Simulation summary

Co1 Fe4(100) surface (space group No. 12) (10.4 Å thick) was studied in PBE (remark: doubtful), where its calculated VBM–CBM gap equals 0.0 eV.
The (11-20) surface of Al3As2Sb (space group P3m1) (6.2 Å film) was studied in PBE, where its E_vac − E_CBM equals 4.9 eV.
Nitrogen replacing oxygen (N_O) (site 2 of 4) in Ir1 O8 Ru3 (space group No. 47) (6.25% N substitution) was studied in PBE, where its lattice parameter a equals 3.135 Å, its b-axis length equals 6.411 Å, its cell parameter along the c axis equals 6.403 Å, its ⟨dNN⟩ (dopant site, 3-fold coordination) equals 1.918 Å and its relative change in mean atomic volume equals 0.093 %.
Cd1 Mg1 Te2(11-20) surface (space group No. 160) (6.9 Å thick) was studied in HSE06@PBE, where its calculated minimum direct band gap equals 2.591 eV.
monoclinic Cr3Te4(110) surface (3.7 Å thick) was studied in PBEsol, where its mean NN distance equals 2.601 Å, its slab thickness between the outermost nuclei equals 2.742 Å and its shortest nearest-neighbor distance equals 2.578 Å.
Within PBEsol, Cu3 Mn2 (space group No. 12) is found to have a lattice parameter a of 8.520 Å, a b-axis length of 2.609 Å, a cell parameter along the c axis of 6.253 Å, a crystal density of 8.365 g/cc, a mean NN distance of 2.535 Å and a conventional unit cell angle β of 120.9 deg.
Within PBEsol, Ge3 Si2 Sn3 (space group No. 8) (remark: doubtful: it includes the strain energy of another functional's geometry) is found to have a mixing enthalpy with respect to Cm Sn3Ge5 and Cm Sn3Si5 of 0.129 meV/atom.
Within PBEsol, Ba1 Fe2 P2(101) surface (space group No. 139) (7.2 Å thick) (remark: doubtful) is found to have a calculated VBM–CBM gap of 0.0 eV.
Within PBE+D3(BJ), a neutral Cd vacancy in defect chalcopyrite CdGa2Te4 (space group I-4) (35-atom cell, from the pure elements) (remark: doubtful: it includes the strain energy of another functional's geometry) is found to have a ΔEf of 1.9 eV.
The (001) surface of α-cristobalite-like CO2 (space group P41212) (7.0 Å film) was studied in MACE-MPA-0 (machine-learned potential), where its surface energy per unit area equals -0.5 J/m^2.
c-BP(110) surface (9.6 Å thick) was studied in PBEsol+D3, where its E_vac − E_CBM equals 5.2 eV.
WNi (space group P4/mmm) was studied in PBEsol, where its DOS within ~0.4 eV of EF equals 0.887 states/eV per atom.
A neutral titanium interstitial (Ti_i) in alpha-Ti (36-atom simulation cell) was studied in PBE, where its maximum displacement of a host atom from its unrelaxed position equals 0.380 Å.
Ni1 Pd1 Si2(100) surface (space group No. 31) (5.1 Å thick) was studied in PBE (remark: doubtful), where its DOS within ~0.2 eV of EF equals 0.390 states/eV per atom.
Measurements on Al (Fm-3m) find a mean surface energy of 0.98 J/m² (crystal-vapor). Within PBE, fcc Al(110) surface (11.4 Å thick) (remark: doubtful: it includes the strain energy of another functional's geometry) is found to have a surface energy per unit area of 1.0 J/m^2.
Within HSEsol, Al1 Ga1 N3 Sc1 (space group No. 44) is found to have a calculated minimum direct band gap of 3.267 eV.
Bi1 Co2 Sb1 Zr2 (space group No. 160) was studied in PBEsol, where its calculated widest gap in the density of states around EF equals 0.969 eV and its calculated highest occupied to lowest unoccupied eigenvalue gap equals 0.969 eV.
Within MACE-MPA-0+D3(BJ) (machine-learned potential), Cl8 Nb1 Ta1 (space group No. 5) is found to have a formation energy of -1.5 eV per atom.
Within rev-vdW-DF2, iodine replacing selenium (I_Se) (next to 6 Sb) in Ge1 Sb2 Sc2 Se7 (space group No. 164) (14.3% I substitution) is found to have a lattice parameter a of 3.918 Å, a cell parameter along the c axis of 23.71 Å, a ⟨dNN⟩ (dopant site, 6-fold coordination) of 3.413 Å and a relative change in mean atomic volume of 3.792 %.
Within r²SCAN+SOC, a neutral P vacancy in Ta2AsP (space group Imm2) (36-atom cell) is found to have a DOS within ~0.4 eV of EF of 0.259 states/eV per atom.
Within PBE, phosphorus replacing nitrogen (P_N) (site 2 of 4) in Mo1 N2 Ta1 (space group No. 156) (1 of 16 replaced) (remark: doubtful: it includes the strain energy of another functional's geometry) is found to have a substitution energy of 1.6 eV.
Al1 B1 N2 (space group No. 156) was studied in PBE+D3(BJ), where its calculated VBM–CBM gap equals 4.2 eV.
Within HSE06, cesium replacing rubidium (Cs_Rb) (site 2 of 3) in Cu1 O2 Rb3 (space group No. 14) (1 of 12 replaced) is found to have a calculated widest gap in the density of states around EF of 3.178 eV and a calculated highest occupied to lowest unoccupied eigenvalue gap of 3.178 eV.
In experiments on the (110) surface of InP (F-43m), the electron affinity is 4.38 eV (single crystal, (110) face, photoelectric threshold minus gap). The (110) surface of zinc-blende InP (space group F-43m) (16.6 Å film) was studied in PBE, where its E_vac − E_CBM equals 4.1 eV.